First-principles data

According to rev-vdW-DF2, outward hopping of atomic O at the Ru(10-11) facet (the most weakly bound atom of an adsorbed layer of 10.6 O atoms/nm² (7 per cell), with the others left on the surface, from its most stable site 2.15 to 4.3 Å deep to that up to 2.15 Å deep) (remark: not checked against measurements) has an overall barrier height excluding zero-point energy of 1.45 eV, a ZPE correction to Ea of -0.03 eV and a pre-exponential factor at 300 °C of 8.7e+12 s⁻¹.

According to rev-vdW-DF2//r2SCAN+rVV10, the ligand transfer F* + Zn(C2H5)2 → C2H5* + ZnF(C2H5), which hands C2H5 to a top Al atom (originally bonded to 4 F and 2 O) on amorphous AlOF (1.39 nm² cell) (remark: r2SCAN+rVV10 missed its lab check on barriers; a more strongly bound state lies off this path; one site of one small amorphous model; the ligand ends on another atom; the starting site has a lower form) has an effective barrier including desorption, defined as the largest rise from any state to a later state of 1.61 eV.

According to HSE06-D3(BJ)//r2SCAN+rVV10, the etch step (*O)3SiCl + HF(g) + NH3(g) → (*O)2SiClF + *OH + NH3(g) (HF breaking the Si-O back bond, with NH3 as the proton's relay) on Cl/α-cristobalite SiO2(101) at a coverage of 4.9 nm⁻² (1.63 nm² cell) (remark: r2SCAN+rVV10 missed its lab check on barriers; a better way to the gas may need less) has an overall reaction barrier, taken as the greatest climb from any state to a later one on the energy profile including desorption of 1.15 eV.

According to BEEF-vdW on rescaled rev-vdW-DF2 geometries, inward diffusion of O at the Si-terminated (021) face of the C49 phase of TiSi2 (axes a < c < b, the most weakly bound atom of an adsorbed layer of 9.8 O atoms/nm² (8 per cell), with the others left on the surface, from its most stable site up to 2.37 Å deep to that 2.37 to 4.73 Å deep) (remark: not checked against measurements; the real surface would probably be partly covered by its own adatoms; the layer reconstructs the surface, and other reconstructions may be lower; a whole plane shifted sideways, so it may depend on the slab's size; metastable, as a structure with another adatom moved lies over 1 eV lower) has an overall barrier height excluding zero-point energy of 1.76 eV.